DFT results

Within RPA@PBEsol//r²SCAN+rVV10, the reaction HF(g) → HF(surface, split or whole) on initially clean AlN(101̄0) with 4.3 adsorbed HF molecules per nm² (0.93 nm^2 surface supercell) (remark: not checked against measurements) is found to have an average reaction energy from zero to this coverage of -3.61 eV.